Formula, Symmetry, System, Method, Remark, Result
tetragonal Al₄Ga₃ZnBa₂, P4̄m2, "neutral vacant aluminum site (Va_Al) (site 2 of 3), 30-atom cell", r2SCAN, -, density of states within about 0.4 eV of the Fermi energy 0.298 states/eV per atom
orthorhombic PtSi, -, "lithium replacing platinum (Li_Pt), 1 in 16", r2SCAN, -, density of states within about 0.4 eV of the Fermi energy 0.236 states/eV per atom
Sr4Li3AgTe4F4, I-42m, -, GAM, doubtful, hole eff. mass (directional harmonic avg.) 0.580 m₀
trigonal Fe₅MnGe₃, P3̄1m, "molybdenum replacing manganese (Mo_Mn) (8-fold site), 1 in 4", PBEsol, -, density of states within about 0.4 eV of the Fermi energy 0.896 states/eV per atom; electron spin polarization in an energy window around EF 4.37 %; net μ_spin per cell 26.84 μ_B; largest on-site spin moment 2.623 μ_B
ZrCuGe, P4/nmm, "Ni substituting for Cu, 1 in 8", r2SCAN, -, density of states within about 0.4 eV of the Fermi energy 0.388 states/eV per atom
AlNi₅Se₂, -, "neutral nickel antisite on the aluminum site (Ni_Al) in a sheet, 32-atom cell", PBEsol, doubtful, work function Φ 4.77 eV
orthorhombic PdIrLa₂(010) surface, Amm2, 5.9 Å film, mBEEF, -, density of states within about 0.2 eV of the Fermi energy 0.695 states/eV per atom
monoclinic ordered Mg₀.₁₂₅Cd₀.₁₂₅Zn₀.₇₅O, Pm, "neutral vacant zinc site (Va_Zn) (site 1 of 6), 32-atom cell", r2SCAN, -, net μ_spin per cell 1.999 μ_B; largest on-site spin moment 0.412 μ_B